formula & symmetry & case & functional & result & observed \\
\hline
hexagonal Y$_2$O$_3$ & P$\bar{3}$m1, No. 164 & - & DFT (r2SCAN) & electronic permittivity by r2SCAN 4.11 & Y2O3 (Ia-3): electronic permittivity 3.64 \\
Sr2N3H & I41md & - & DFT (r2SCAN) & largest atomic moment 0.27 μB; magnetisation 0.00 T; lead of parallel spins over the best other order -81 meV per magnetic atom & - \\
yttrium magnesium oxide Y$_2$MgO$_4$ & P$\bar{3}$m1, No. 164 & - & DFT (r2SCAN) & volume 12.9 Å³/atom & - \\
calcium manganese vanadium oxide Ca$_2$MnVO$_4$ & P2/m, No. 10 & - & r2SCAN+U & largest atomic moment 4.26 μB; magnetisation 0.00 T; lead of parallel spins over the best other order -66.8 meV per magnetic atom & - \\
strontium magnesium oxide SrMg$_4$O$_5$ & P2$_1$/m, No. 11 & - & DFT (r2SCAN) & theoretical band gap 3.44 eV & - \\
zirconium tantalum oxide ZrTa$_2$O$_7$ & C2/c, No. 15 & - & DFT (r2SCAN) & theoretical least direct gap 3.91 eV & - \\
molybdenum silicide MoSi$_3$ & I4/mmm, No. 139 & - & DFT (r2SCAN) & energy of formation -0.06 eV/atom & - \\
Fe5B2S & I4/mcm & - & DFT (r2SCAN) & density 6.96 g/cm³; energy above competing phases 166 meV/atom; cohesive energy 4.99 eV/atom; states at Fermi level 0.54 per eV per atom & - \\
ordered Sr$_{0.5}$Ca$_{0.5}$AuAs(10$\bar{1}$2) slab & P$\bar{6}$2m, No. 189 & - & r2SCAN+rVV10 & surface energy 0.88 J/m2 & - \\
sodium beryllium oxide Na$_2$BeO$_2$ & I$\bar{4}$2d, No. 122 & (103) slab & DFT (r2SCAN) & ionization energy 3.39 eV & - \\
copper platinum silicide Cu$_2$PtSi & P2$_1$/m, No. 11 & - & DFT (r2SCAN) & energy of formation -0.29 eV/atom & - \\
LiNbO3-type FeInO3 & R3c & - & DFT (r2SCAN) & largest atomic moment 3.79 μB; magnetisation 0.00 T; lead of parallel spins over the best other order -223 meV per magnetic atom & - \\
GeS$_2$ & Fd$\bar{3}$m, No. 227 & - & r2SCAN+rVV10 & density 3.93 g/cm³; energy above competing phases 126 meV/atom; cohesive energy 3.68 eV/atom & GeS2 (orthorhombic, Fdd2): density 2.94 g/cm³ (287 K); GeS2 (phase not stated): cohesive energy 3.63 eV per atom (heats of formation) \\
Tl$_6$Se$_2$S(11$\bar{2}$2) slab & P31m, No. 157 & - & r2SCAN+rVV10 & surface energy 0.36 J/m2 & - \\
cesium gallium telluride CsGaTe$_2$ & P6$_3$mc, No. 186 & - & r2SCANh & theoretical least direct gap 1.77 eV; theoretical band gap with spin-orbit coupling 1.51 eV; density 4.38 g/cm³; energy above competing phases 129 meV/atom & - \\
U2SiO8·2H2O & Fddd & - & r2SCAN+rVV10 & bulk modulus 65 GPa & - \\
lithium iron fluoride Li$_2$FeF$_4$ & Pbam, No. 55 & - & the RPA on two polymorphs & correction by the RPA to the energy above the start 0.0 meV per atom; energy above the start by the RPA 0.0 meV per atom; lowering by the RPA of the energy above the start 0.0 meV per atom & - \\
K2Ge2Te3 & P213 & - & hybrid DFT (HSE06) & theoretical band gap 2.24 eV & - \\
lithium silver iron fluoride LiAg$_4$Fe$_3$F$_{14}$ & R$\bar{3}$m, No. 166 & - & DFT (r2SCAN) & energy of formation -2.14 eV/atom & - \\
magnesium selenide MgSe$_2$ & R$\bar{3}$m, No. 166 & - & r2SCAN+rVV10 & density 4.12 g/cm³; cohesive energy 3.28 eV/atom & - \\
barium zinc tungsten telluride BaZnW$_2$Te$_6$ & P$\bar{1}$, No. 2 & - & DFT (r2SCAN) & density 6.91 g/cm³; energy above competing phases 95 meV/atom; cohesive energy 3.82 eV/atom; states at Fermi level 0.30 per eV per atom & - \\
manganese arsenide Mn$_4$As$_3$ & C2/m, No. 12 & - & DFT (r2SCAN) & shear modulus 38 GPa; Young's modulus 95 GPa & - \\
FePd$_7$Be$_8$ intermetallic & Pm$\bar{3}$m, No. 221 & - & hybrid DFT (HSE06) & bulk modulus in HSE06 188 GPa; shear modulus in HSE06 102 GPa; Young's modulus in HSE06 259 GPa & - \\
lanthanum iridium germanide LaIrGe & P4/nmm, No. 129 & - & r2SCAN+rVV10 & net moment 0.00 μB/atom & - \\